First-principles data

We ran DFT (r2SCAN) on Al3In2Y3O12 (Ia-3d, no. 230) and found that its magnetic moment per atom is 0.00 μB/atom. When TlAu2Nb4CN (R3m, no. 160) is calculated with DFT (r2SCAN), the magnetic moment per atom is 0.00 μB/atom.